Crystal & Space group & Functional & Remark & Energy difference ΔE with respect to the P41 phase [meV/atom] \\
\hline
Te & P2$_{1}$ & WC & doubtful: it includes the strain energy of another functional's geometry & 8.99 \\